Simulation summary

When BaMoO4(101) (I41/a) on top of MoSe2(0001) (P63/mmc), fit 2 is calculated with r²SCAN+rVV10, the work of separation W_sep is 0.289 J m⁻², the shortest interfacial contact distance is 3.12 angstrom and the interface dipole potential is -0.285 eV.
We ran r²SCAN+rVV10 on PrCd(111) (Pm-3m) on top of MoS2(0001) (P63/mmc) (remark: this method failed a lab check: work of separation) and found that its work of separation W_sep is 1.19 J m⁻².
When HgCdTe2(001) (P-4m2) [zincblende (100)] on top of LiO(10-12) (P63/mmc) is calculated with r²SCAN+rVV10, the work of separation W_sep is 0.587 J m⁻², the shortest interfacial contact distance is 2.42 angstrom and the interface dipole potential is 0.350 eV.
When KDyS2(0001) (R-3m) on top of CaAgP(10-10) (P-62m) is calculated with r²SCAN+rVV10, the work of separation W_sep is 0.985 J m⁻², the shortest interfacial contact distance is 2.90 angstrom and the interface dipole potential is -2.27 eV.
When SrZrN2(10-14) (R-3m) on top of MgF2(100) (P42/mnm) is calculated with r²SCAN+rVV10, the work of separation W_sep is 0.583 J m⁻², the shortest interfacial contact distance is 2.11 angstrom and the interface dipole potential is -1.45 eV.
When NbPd3(001) (I4/mmm) on top of CaMg2Sb2(0001) (P-3m1) is calculated with r²SCAN+rVV10 (remark: this method failed a lab check: work of separation), the work of separation W_sep is 2.05 J m⁻².
When CoB(110) (Pnma) on top of W(100) (Im-3m), fit 3 is calculated with r²SCAN+rVV10, the work of separation W_sep is 6.12 J m⁻², the shortest interfacial contact distance is 2.10 angstrom and the work function difference (CoB minus W) is 0.917 eV.
When Im-3m W(111) on P63mc MgTe(10-10) is calculated with r²SCAN+rVV10 (remark: this method failed a lab check: work of separation), the work of separation W_sep is 1.91 J m⁻².
When Ag(100) (Fm-3m) on top of SrZnO2(101) (Pnma), fit 2 is calculated with r²SCAN+rVV10 (remark: this method failed a lab check: work of separation), the work of separation W_sep is 0.936 J m⁻².
We ran r²SCAN+rVV10 on P-4m2 HgCdTe2(100) [zincblende (110)] on P2/c MgWO4(010), fit 2 and found that its work of separation W_sep is 0.227 J m⁻², its shortest interfacial contact distance is 3.09 angstrom and its interface dipole potential is -0.257 eV.
When Pt2Si(101) (I4/mmm) on top of Bi2O2S(021) (Pnnm) is calculated with r²SCAN+rVV10 (remark: this method failed a lab check: work of separation), the work of separation W_sep is 0.960 J m⁻².
When I4/mmm ZrAl3(001) on Pnma BeAl2O4(010) is calculated with r²SCAN+rVV10 (remark: this method failed a lab check: work of separation), the work of separation W_sep is 1.51 J m⁻².